Simulation summary

Calculations on Hf$_2$Ta$_3$Ru (P6$_3$/mmc, #194) with DFT-r2SCAN yield a C$_{11}$ of 295 GPa, a C$_{12}$ of 120 GPa, a C$_{13}$ of 133 GPa, a C$_{33}$ of 329 GPa and a C$_{44}$ of 81.6 GPa.

With r2SCAN+rVV10, we obtain for C$_{12}$H$_{17}$OP (P2$_1$, #4) a C$_{11}$ of 19.0 GPa, a C$_{12}$ of 4.9 GPa, a C$_{13}$ of 10.7 GPa, a C$_{22}$ of 21.7 GPa, a C$_{23}$ of 8.9 GPa and a C$_{33}$ of 19.7 GPa.

With DFT-r2SCAN, we obtain for Y$_3$Ag$_3$Ga$_8$ (Immm, #71) a C$_{11}$ of 148 GPa, a C$_{12}$ of 73.8 GPa, a C$_{13}$ of 58.3 GPa, a C$_{22}$ of 142 GPa, a C$_{23}$ of 52.8 GPa and a C$_{33}$ of 139 GPa.

With DFT-r2SCAN, we obtain for ZrFe$_4$Ge$_6$ (I-42m, #121) a C$_{11}$ of 265 GPa, a C$_{12}$ of 31.5 GPa, a C$_{13}$ of 66.6 GPa, a C$_{33}$ of 232 GPa, a C$_{44}$ of 90.7 GPa and a C$_{66}$ of 70.0 GPa.

Calculations on C$_{14}$H$_{15}$NO$_3$ (P2$_1$, #4) with r2SCAN+rVV10 yield a C$_{46}$ of 1.2 GPa.

With r2SCAN+rVV10, we obtain for C$_2$H$_4$N$_2$O$_4$ (P-1, #2) a C$_{24}$ of 1.3 GPa, a C$_{25}$ of 1.0 GPa, a C$_{26}$ of -10.6 GPa, a C$_{34}$ of -5.5 GPa, a C$_{35}$ of -2.5 GPa and a C$_{36}$ of 3.0 GPa.

With DFT-r2SCAN, we obtain for Nb5RuPt4 (P4/mmm) a C$_{11}$ of 420 GPa, a C$_{12}$ of 108 GPa, a C$_{13}$ of 189 GPa, a C$_{33}$ of 395 GPa, a C$_{44}$ of 126 GPa and a C$_{66}$ of 45.2 GPa.

Calculations on LuCd$_3$ (Cmcm, #63) with DFT-r2SCAN yield a C$_{44}$ of 32.9 GPa, a C$_{55}$ of 47.9 GPa and a C$_{66}$ of 27.3 GPa.

With DFT-r2SCAN, we obtain for Ti$_5$TaRh$_4$ (P4/mmm, #123) (remark: elastically unstable) a C$_{11}$ of 200 GPa, a C$_{12}$ of 240 GPa, a C$_{13}$ of 146 GPa, a C$_{33}$ of 269 GPa, a C$_{44}$ of 66.4 GPa and a C$_{66}$ of 68.4 GPa.

With DFT-r2SCAN, we obtain for YAg$_5$ (F-43m, #216) a C$_{11}$ of 128 GPa, a C$_{12}$ of 76.6 GPa and a C$_{44}$ of 31.7 GPa.

With DFT-r2SCAN, we obtain for CaBi$_7$Ti$_6$O$_{24}$ (P1, #1) a C$_{24}$ of -4.9 GPa, a C$_{25}$ of 0.2 GPa, a C$_{26}$ of 4.2 GPa, a C$_{34}$ of -7.4 GPa, a C$_{35}$ of 0.2 GPa and a C$_{36}$ of -2.3 GPa.

With r2SCAN+rVV10, we obtain for Cu$_2$CdSnTeSe$_3$ (Cm, #8) a C$_{46}$ of -0.3 GPa.